Calculated properties

Within DFT-HSE06, P on O's site in monoclinic HfO2 in P21/c (threefold O site, charge +1, P relaxed off the site, like an interstitial beside a vacancy) is found to have a distance from P to Hf (the 3rd nearest Hf among the neighbors of P and of its starting site) of 2.53 Å, a stretching force constant between P and Hf (the 3rd nearest Hf among the neighbors of P and of its starting site) of 6.9 eV/Å², a distance from P to O (the 2nd nearest O among the neighbors of P and of its starting site) of 2.58 Å, a stretching force constant between P and O (the 2nd nearest O among the neighbors of P and of its starting site) of 1.2 eV/Å², a distance from P to O (the 3rd nearest O among the neighbors of P and of its starting site) of 3.06 Å and a stretching force constant between P and O (the 3rd nearest O among the neighbors of P and of its starting site) of 1.4 eV/Å². Within harmonic transition-state theory on rev-vdW-DF2, MoBr4* + B* → MoBr3* + BBr* on Mo(110) predosed to 23.2 B per nm² (supercell area of 1.12 nm²) (remark: this method missed its lab check on clean surfaces' barriers; the path may rise further; only an estimate, as no saddle converged; may be too fast, as any rise to the separated fragments isn't counted) is found to have a log10 of the forward rate constant in s⁻¹ (200 °C, per site at unit coverages) of 5.7, a log10 of the forward rate constant in s⁻¹ (300 °C, per site at unit coverages) of 6.8 and a log10 of the forward rate constant in s⁻¹ (400 °C, per site at unit coverages) of 7.6. Within r2SCAN on PBEsol geometries, randomly distributed W_Ni substitutional defects in NiSi2 in Fm-3m, no. 225 (5.8 defects per 100 lattice sites, i.e. 17% of the Ni sublattice) is found to have a rough share of the projected density of states at the Fermi level (on Ni) of 46 %, a rough share of the projected density of states at the Fermi level (on Si) of 29 % and a rough share of the projected density of states at the Fermi level (on W) of 25 %. P_N at the perfect basal screw dislocation in GaN in P63mc, no. 186 (Burgers vector 1/3⟨11-20⟩, line along ⟨11-20⟩, core structure: shuffle set, in the middle of a six-membered ring, one defect per 12.7 Å of line) was studied in DFT-r2SCAN, where its distance from P to its nearest atom (in the bulk, charge 0) equals 2.20 Å, its Löwdin charge of P (in the bulk, charge 0) equals -0.21 e and its relaxation volume (in the bulk, charge 0) equals 14.4 Å³. initially clean rutile GeO2(110) with 1.9 O atoms per nm² each replaced by 2 Br atoms (1.07 nm² supercell) was studied in r2SCAN+rVV10 (remark: sensitive to the slab's thickness), where its mean Bader charge (added Br bonded to 1 Ge) equals -0.45 e and its mean Br-Ge bond length (added Br bonded to 1 Ge) equals 2.331 Å. iridium incorporated at one Si lattice site 4.5 Å beneath the IrSi(011) surface (Si-terminated) (unit cell with b < a < c) was studied in RPBE on rescaled rev-vdW-DF2 geometries (remark: the same calculation in rev-vdW-DF2 missed its lab check on pure metals; a whole plane shifted sideways, so it may depend on the slab's size), where its substitution energy (Ir taken from solid Ir, Si returned to solid Si) equals 3.06 eV. Ni(iPr-amd)2 adsorbed on Al/Ni-terminated NiAl(110) precovered with 1.8 CH3CH(CH2)CH3 per nm² (1.64 nm² cell, iPr-amd: N,N'-diisopropylacetamidinate) was studied in rev-vdW-DF2 (remark: this method missed its lab check on clean surfaces), where its adsorption energy (negative if bound) equals -1.72 eV and its change in adsorption energy from the clean surface (positive if weaker) equals 0.35 eV. Si2H6 adsorbed on Si0.5Ge0.5(100), with OH on each dimer's Si and H on its Ge, on alternate sides of the row (coverage 0.82 per nm², reacted: split into SiH3 (on Si) and SiOH4 (with OH from the surface, unbound), 1 Si-Si bond opened) was studied in rev-vdW-DF2//r2SCAN+rVV10 (remark: not checked against measurements; one random arrangement of the alloy; other products may be lower), where its reactive adsorption energy from the gas (negative if exothermic) equals -0.82 eV. A Ga atom (bonded to 3 N at 1.93 to 1.94 Å; 2.0 Å from the defect's centre; 6.2 Å into the GaN from the interface at the Ga face (0001) of GaN) at an N vacancy (charge +1; 6.2 Å into the GaN from the interface at the N face (000-1) of GaN) in a stack of fully strained Al0.25Ga0.75N on (0001) GaN was studied in r2SCAN ΔSCF on HSE06 geometries (remark: atoms' shifts narrowly missed their lab check; one small model of the interface; the alloy is an ordered stand-in), where its core-level Ga 2p binding-energy shift (relative to the mean line inside the GaN without the defect) equals 0.53 eV. the gas-phase dissociative electron attachment e⁻ + SePh2 → SePh + Ph⁻ was studied in ωB97M-V//ωB97X-D3(BJ) (remark: not checked against measurements), where its thermochemical threshold energy at 0 K equals 1.92 eV. Substitutional K on the Al site (K_Al) in wurtzite AlN in P63mc, no. 186 (charge -1, spin 1/2, about Cs symmetry, nucleus: Al with 4 N at 1.87 to 1.90 Å, 4.48 Å from the atom with the most spin, mean of 2 alike) was studied in DFT-HSE06, where its net spin on the atom (in its Voronoi cell) equals 0.005 electrons, its net p spin on the atom (in its PAW sphere) equals 0.003 electrons and its net d spin on the atom (in its PAW sphere) equals 0.001 electrons. interstitial N at the Σ3 (111)[1-10] symmetric tilt grain boundary in CsCl-type RuAl (one solute atom per 0.62 nm²) was studied in DFT-r2SCAN (remark: not checked against measurements; the fracture surfaces are metastable), where its Rice-Wang change in the work of separation per solute atom (negative if embrittling) (solute at its most stable site on either fracture surface) equals -1.87 eV, its change in the work of separation per area (solute at its most stable site on either fracture surface) equals -0.49 J/m² and its free-surface segregation energy from an interstitial site in bulk RuAl (negative if bound) (solute at its most stable site on either fracture surface) equals -1.63 eV. A Cl atom (in Cl3Si; bonded to Si) of the adsorbed product of the step SiCl4 → SiCl3* + Cl* on Rh(111) (clean surface) (θ = 1.01 nm⁻²) was studied in PBEsol ΔSCF on r2SCAN+rVV10 geometries (remark: its lab check passed, but had no case like this; the product may have lower forms), where its core-level Cl 2p3/2 binding energy (from the Fermi level, calibrated to one measured line) equals 199.03 eV. A Ga atom (bonded to 4 O; 3.90 Å from the defect) at an O vacancy holding two H (charge +2; as one H on metal and a hydroxyl; the missing O was bonded to 3 In and 1 Ga; nearest metals In at 2.1 Å, Ga at 2.2 Å, In at 2.2 Å, In at 2.5 Å and In at 3.4 Å) in amorphous In-Ga mixed oxide with a molar In-to-Ga ratio of 3:1 was studied in HSE06 on r2SCAN geometries (remark: such values missed their lab check; a learned potential made the glass), where its quadrupole coupling C_Q of ⁷¹Ga equals -16.3 MHz. The recoil ejection of H from the surface of Ge(100)-(2×1), with one SH and one H on each dimer, and every SH on the same side of the row (kick along the outward normal to the H atom, which has 1 H-Ge bond to the surface and lies 0.89 Å below the highest atom, 1.28 nm² cell at 0 K) was studied in r2SCAN molecular dynamics (remark: not checked against measurements), where its outward kinetic energy left to the H once it has escaped (estimated after a recoil of 3.314 eV) equals 0.08 eV and its outward kinetic energy left to the H once it has escaped (estimated after a recoil of 4.72 eV) equals 1.52 eV. Within PBEsol with a finer k-mesh on r2SCAN+rVV10 geometries, a polar Pca2_1 Hf0.5Zr0.5O2(001) slab between the (110) faces of two molybdenum electrodes shorted together (8 cation planes thick, ordered alloy, bcc Mo strained to fit the film, single domain, polarization counted from cubic fluorite, with Ge in place of all the outermost cations at its top interface, at the top electrode) (remark: the same calculation in r2SCAN+rVV10 missed its lab check; an interface reacted; includes any change in the interface's bonding) is found to have a change in the electron barrier on polarization switching (pointing away from the electrode minus toward it) of 1.50 eV. Within HISS, the H interstitial (H_i) in α-BeO (spin state with total moment 0 μB for defect charge +1 and 1 μB for defect charge 0, metastable form of the defect at charge +1) (remark: one charge is never the lowest (negative U); this method missed its lab check) is found to have a transition level above valence band (+1/0) of 6.52 eV and a transition level below conduction band (+1/0) of 4.32 eV. Within DFT-r2SCAN, bulk ZnSe (F-43m) in which N substitutes for 6.25% of the Se (N_N = 1.4×10²¹ cm⁻³) (periodic dopants in charge state q = 0, undoped lattice parameters from r2SCAN, w/o SOC) (remark: not checked against measurements) is found to have a band velocity relative to the undoped band's (corrected for the array's band folding, at the Fermi surface) of 0.93, a spectral weight kept by the unfolded band (at the Fermi surface) of 93 %, a share of the band on N (at the Fermi surface) of 5.1 % and a share of the band on the replaced atom before doping (at the Fermi surface) of 4.8 %. Within HISS + one-dimensional multiphonon theory with HSE06 coupling, the H interstitial (H_i) in zincblende ZnS in F-43m, no. 216 (total spin moment of 1 μB in the 0 charge state and 0 μB in the -1 charge state) (remark: one charge is never the lowest (negative U); such values missed their lab check badly, and real capture can be far faster) is found to have a direct multiphonon capture cross-section at 300 K (electron capture at charge 0) of 7.4e-19 cm². Within DFT-r2SCAN, Ti on Si's site with added H near the interface of nitrided SiO2 on the polar faces of 4H-SiC (3.1 Å into the 4H-SiC from interface 1, the Si face, (0001), of 4H-SiC against nitrided SiO2) (remark: one site in one model; its depth differs with its charge; not checked against measurements) is found to have a transition level above valence band of 4H-SiC (+1/-1) of 1.00 eV. the aqueous oxidation of the Si-Si bond of Si(BH3⁻)(SiH3)(OH)-SiH3 (a cluster model of silicon with boron) by peracetic acid (concerted oxidation with 3 additional explicit waters, etchant concentration 1 mol L⁻¹) was studied in LC-ωPBE-D3(BJ)/SMD//B3LYP-D4 (remark: this method missed its lab check), where its Gibbs energy of the transition state relative to the separated reactants (2 Si-O bonds form, Si-Si breaks, O-O breaks and 2 H transfers, 25 °C) equals 110.7 kJ/mol. Within DFT-r2SCAN, one Sr interstitial in carbon-doped oxide (SiCOH) with a methyl-to-Si ratio of 1/3 (for q = +2, averaged over cells with only the lowest-energy site of each counted) (remark: this method missed its lab check; the glass is a bond-switching model) is found to have a distance from Sr to its nearest atom of 2.55 Å. Within B3LYP-D4/C-PCM, the third intermediate in the aqueous cleavage of the Si-O bond of Si(NH2)3-OSiH3 (a cluster model of silicon oxynitride) by two HF (3 further explicit waters, etchant at 1 mol/L, its parts already together, associative path; at this point: adduct) is found to have a Si-O distance (bond to the leaving group) of 1.742 Å. antipolar orthorhombic (Pbca) HfO2 with Se on 3.12% of the anion sites (fully relaxed Hf32O62Se2 supercell) was studied in DFT-PBEsol (remark: not checked against measurements), where its shortest edge of the pseudocubic cell equals 5.038 Å, its middle edge of the pseudocubic cell equals 5.075 Å and its longest edge of the pseudocubic cell equals 5.261 Å. Within r2SCAN+rVV10, a single hafnium atom on the (0001) face of titanium (remark: this method missed its lab check on barriers) is found to have a hopping diffusion barrier in the easiest direction of 0.046 eV. Si3H8* → SiH3SiHSiH3* + H* on Si-terminated C54-TiSi2(111) with preadsorbed CH3CH(CH3)O at 4.4 nm⁻² (supercell area of 1.36 nm²) was studied in RPBE//rev-vdW-DF2 (remark: the surface itself rearranges; the layer rearranges into a lower form than its reference; an adsorbed state may be short-lived; it may split as it lands; the layer has a lower arrangement that the search missed; counts from the reactant's rearranged layer; the top may be too high, as its layer is in a higher form than the reactant's; the search may have missed a lower arrangement of the layer; the reactant is unbound in this method, so this means little), where its activation barrier from the adsorbed reactant equals 3.21 eV. InAs in F-43m, no. 216 (under uniaxial tension along [211], all other stress components relaxed) was studied in RPBE, where its true tensile stress (at 15% tensile strain) equals 7.31 GPa, its true tensile stress (at 17.5% tensile strain) equals 7.55 GPa and its true tensile stress (at 20% tensile strain) equals 7.29 GPa. Within r2SCAN with semicore states, an O atom (bonded to 3 In and 1 Zn at 2.04 to 2.29 Å) in amorphous In-Zn mixed oxide with a molar In-to-Zn ratio of 1:2 (melt-quench model no. 3, without defects) (remark: such values missed their lab check; a learned potential made the glass) is found to have a quadrupole coupling C_Q of ¹⁷O of 2.62 MHz. the reaction cyclo[CCH(O)CH2CH2CHCHCH2CH2]* + O* → cyclo[CCH(O)CH2CH2CCHCH2CH2]* + OH* on Ir(100) was studied in optB88-vdW//rev-vdW-DF2 (remark: not checked against measurements), where its reaction energy (each species adsorbed separately) equals -0.58 eV. Within LAK on r2SCAN geometries, a Ga atom (bonded to 4 O; to 5 O without the defect; 2.34 Å from the defect) at interstitial H (charge -1; as a hydroxyl; nearest metals Ga at 2.3 Å, Ga at 2.5 Å, Ga at 2.5 Å, Ga at 2.6 Å and Ga at 2.7 Å) in a-InGaZnO (In:Ga:Zn = 1:4:1) (remark: such values missed their lab check; a learned potential made the glass; it may ionize in a larger cell; metals trap two of the electrons, and in HSE06 such forms are almost never as stable as charge +1) is found to have a quadrupole coupling C_Q of ⁷¹Ga of -26.1 MHz. the reaction of RuOF4 with HCOOH to form RuO(HCOO)F3 and HF in the gas phase was studied in ωB97M-V//ωB97X-D3(BJ) (remark: this method missed its lab check on transition metals' reaction enthalpies), where its reaction enthalpy at 298 K equals -16.5 kJ/mol, its Gibbs energy of reaction at 100 °C and 1 bar equals -5.3 kJ/mol, its Gibbs energy of reaction at 200 °C and 1 bar equals -2.6 kJ/mol, its Gibbs energy of reaction at 300 °C and 1 bar equals -0.2 kJ/mol and its Gibbs energy of reaction at 400 °C and 1 bar equals 2.1 kJ/mol. the reaction of HfH2(CH3O)2 with H2 to form HfH3(CH3O) and CH3OH in the gas phase was studied in PBE0-D3(BJ)//ωB97X-D3(BJ) (remark: the same calculation in ωB97M-V missed its lab check on activation energies; the saddle lies below the separated products), where its activation enthalpy at 298 K (from separated reactants, singlet path) equals 126.7 kJ/mol.